Calculated properties

W₁₇O₄₇ (P2/m)
functional: DFT (r2SCAN)
modulus of rigidity (G): 92 GPa
E-modulus: 236 GPa

Ag₁₂Zn₁₁In₁₂HfSe₃₆ (P1)
functional: r2SCAN+rVV10
modulus of rigidity (G): 15 GPa
E-modulus: 42 GPa

Nb₃Mo₃SnSi (R3)
functional: DFT (r2SCAN)
modulus of rigidity (G): 111 GPa
E-modulus: 284 GPa

Hf2C (Fd-3m)
functional: DFT (r2SCAN)
modulus of rigidity (G): 79.1 GPa
E-modulus: 202 GPa

Cu₂₀TaO₁₂(AsO₄)₇ (P1)
functional: r2SCAN+U
modulus of rigidity (G): 42 GPa
E-modulus: 110 GPa

Sc₅SiTe₅ (C2/m)
functional: DFT (PBEsol)
modulus of rigidity (G): 38 GPa
E-modulus: 95 GPa

ScZr₃ (P6₃/mmc)
functional: DFT (r2SCAN)
modulus of rigidity (G): 46 GPa
E-modulus: 118 GPa

Ca₂Au₆Sn (P-3m1)
functional: DFT (r2SCAN)
modulus of rigidity (G): 15 GPa
E-modulus: 42 GPa

Sr₃In₂O₆ (I4/mmm)
functional: DFT (r2SCAN)
modulus of rigidity (G): 38 GPa
E-modulus: 102 GPa

Zr₅Sb₄ (P6₃/mcm)
functional: DFT (r2SCAN)
modulus of rigidity (G): 51 GPa
E-modulus: 133 GPa

CdAlAsSe (R3m)
functional: DFT-LDA
modulus of rigidity (G): 28 GPa
E-modulus: 73 GPa

ZrNbPd6 (P4/mmm)
functional: DFT (r2SCAN)
modulus of rigidity (G): 77 GPa
E-modulus: 204 GPa